Computed values

We ran DFT-r2SCAN on a neutral Al-on-Sb antisite (Al_Sb) (site 3 of 8) in ordered Ga0.875Al0.125Sb (space group R3m) (supercell size: 48 atoms) and found that its calculated E_LUMO − E_HOMO is 0.000 eV.

We ran DFT-HSE06 on As on the Se site (As_Se) (next to 1 Hg and 3 Zn) in ordered Hg0.25Zn0.75Se0.5Te0.5 (space group R3m) (25% As-doped) and found that its calculated E_LUMO − E_HOMO is 0.000 eV.

We ran HSE06+D3(BJ) on SnPt4S3Se7 (space group P3m1) and found that its calculated E_LUMO − E_HOMO is 0.135 eV and its calculated largest Eg near the Fermi energy is 0.559 eV.

When Sc substituting for Hg in HgTe (space group P3221) (1 in 12) is calculated with DFT-HSE06, the calculated E_LUMO − E_HOMO is 0.000 eV.

We ran DFT-HSE06 on Bi on the Ca site (Bi_Ca) in orthorhombic calcium titanium trioxide (25% Bi-doped) and found that its calculated E_LUMO − E_HOMO is 0.000 eV and its maximum local spin moment is 0.266 μ_B.

We ran DFT-HSE06 on Ir on the Rh site (Ir_Rh) in La7Rh3 (space group P63mc) (1 in every 12 substituted) and found that its calculated E_LUMO − E_HOMO is 0.000 eV.

We ran DFT-HSE06 on a neutral Si-site vacancy (V_Si) (site 7 of 8) in GeSi11 (space group Fmm2) (supercell size: 36 atoms) (remark: doubtful: the moment doesn't fit the electron count, so bands are partly filled on this k-mesh) and found that its calculated E_LUMO − E_HOMO is 0.000 eV, its net spin magnetic moment per cell is 1 μ_B and its maximum local spin moment is 0.186 μ_B.

We ran DFT-r2SCAN on a neutral Zn-site vacancy (V_Zn) in SrZnBiSb (space group C2/m) (supercell size: 32 atoms) and found that its calculated E_LUMO − E_HOMO is 0.000 eV.

When a neutral As vacancy (site 4 of 4) in In3Al3As4Sb2 (space group Cm) (36-atom cell) is calculated with DFT-PBEsol, the calculated E_LUMO − E_HOMO is 0.000 eV.

We ran DFT-r2SCAN on a neutral N-site vacancy (V_N) (next to 4 Ta) in MgTa2N4 (space group Cmcm) (supercell size: 42 atoms) and found that its calculated E_LUMO − E_HOMO is 0.000 eV.

We ran MN12-SX on YCd2BiO6 (space group R3) and found that its calculated E_LUMO − E_HOMO is 2.700 eV.

We ran DFT-r2SCAN on Sr on the K site (Sr_K) (6-fold site) in K3NO3 (space group I4cm) (4.17% Sr-doped) and found that its calculated E_LUMO − E_HOMO is 0.000 eV.

We ran DFT-HSE06 on a neutral As-on-Ga antisite (As_Ga) (site 2 of 5) in InGa5As4Sb2 (space group P3m1) (supercell size: 36 atoms) and found that its calculated E_LUMO − E_HOMO is 0.000 eV, its net spin magnetic moment per cell is 0.000 μ_B and its maximum local spin moment is 0.000 μ_B.

When a neutral Se-on-Mo antisite (Se_Mo) (next to 6 S) in ordered W0.25Mo0.75SSe (space group P-6m2) (supercell size: 36 atoms) is calculated with HSE06+D3(BJ), the calculated E_LUMO − E_HOMO is 0.000 eV.

We ran DFT (LDA) on Ir on the Ga site (Ir_Ga) (site 1 of 2) in epsilon-gallium monoselenide (1 in every 16 substituted) and found that its calculated E_LUMO − E_HOMO is 0.000 eV.

We ran DFT-HSE06 on a neutral Mo vacancy (site 1 of 2) in Mo3VTe8 (space group P-6m2) (36-atom cell) (remark: doubtful: the moment doesn't fit the electron count, so bands are partly filled on this k-mesh) and found that its calculated E_LUMO − E_HOMO is 0.000 eV, its net spin magnetic moment per cell is 2 μ_B and its maximum local spin moment is 1.465 μ_B.

We ran DFT-HSE06 on a neutral P-site vacancy (V_P) (site 1 of 5) in In3Al3P5Sb (space group Cm) (supercell size: 36 atoms) and found that its calculated E_LUMO − E_HOMO is 0.000 eV.

When a neutral S-on-As antisite (S_As) in ScAsS (space group P4/nmm) (supercell size: 48 atoms) is calculated with SOGGA11, the calculated E_LUMO − E_HOMO is 0.000 eV.

When a neutral In-site vacancy (V_In) (site 4 of 4) in ordered InSe0.75S0.25 (space group P3m1) (supercell size: 32 atoms) is calculated with DFT (LDA), the calculated E_LUMO − E_HOMO is 0.000 eV.

We ran DFT-r2SCAN on Cs6Tl3Ti3Br16Cl2 (space group I4mm) (far pair) and found that its calculated E_LUMO − E_HOMO is 0.736 eV.

We ran mTASK on a neutral Mg-on-Se antisite (Mg_Se) (site 2 of 2) in MgZn5Se2Te4 (space group P3m1) (supercell size: 36 atoms) and found that its calculated E_LUMO − E_HOMO is 0.462 eV.

We ran DFT-HSE06 on a neutral Cl vacancy (site 2 of 2) in MoO2Cl2 (space group Cc) (30-atom cell) and found that its calculated E_LUMO − E_HOMO is 1.581 eV and its net spin magnetic moment per cell is 1 μ_B.

We ran SOGGA11-X on Bi on the Ba site (Bi_Ba) in Ba2NbIrO6 (space group Fm-3m) (1 in every 8 substituted) and found that its calculated E_LUMO − E_HOMO is 0.000 eV and its maximum local spin moment is 0.206 μ_B.

We ran r2SCAN+rVV10 on Co substituting for Pb (site 1 of 2) in Pb3O4 (space group Pbam) (1 in 12) and found that its calculated E_LUMO − E_HOMO is 0.150 eV.

When a neutral O-site vacancy (V_O) in Rb4IrO4 (space group C2/m) (supercell size: 36 atoms) is calculated with DFT-HSE06, the calculated E_LUMO − E_HOMO is 0.842 eV, the net spin magnetic moment per cell is 8 μ_B and the maximum local spin moment is 1.431 μ_B.

When Rb on the Ba site (Rb_Ba) in barium titanium oxide (BaTiO3) (space group Amm2) (1 in every 8 substituted) is calculated with DFT-HSE06, the calculated E_LUMO − E_HOMO is 0.000 eV.

When P on the As site (P_As) (next to 1 Ga and 3 In) in In6GaAs3Sb4 (space group P1) (1 in every 6 substituted) is calculated with DFT (LDA), the calculated E_LUMO − E_HOMO is 0.000 eV.

When Ag on the Sn site (Ag_Sn) in ilmenite cadmium metastannate (space group R-3) (25% Ag-doped) is calculated with DFT-PBEsol, the calculated E_LUMO − E_HOMO is 0.113 eV.

When a neutral In-site vacancy (V_In) (next to 3 P and 1 Sb) in ordered InP0.5As0.25Sb0.25 (space group P3m1) (supercell size: 32 atoms) is calculated with DFT-HSE06, the calculated E_LUMO − E_HOMO is 0.000 eV.

We ran DFT-HSE06 on Be on the Co site (Be_Co) in B20 cobalt monosilicide (1 in every 16 substituted) and found that its calculated E_LUMO − E_HOMO is 0.000 eV.

We ran AM05 on Co on the Ga site (Co_Ga) in chalcopyrite silver gallium ditelluride (1 in every 8 substituted) (remark: doubtful: the moment doesn't fit the electron count, so bands are partly filled on this k-mesh) and found that its calculated E_LUMO − E_HOMO is 0.000 eV.

We ran DSH on a neutral O-site vacancy (V_O) (site 3 of 3) in CaMg3O4 (space group Pmmm) (supercell size: 32 atoms) and found that its calculated E_LUMO − E_HOMO is 4.315 eV.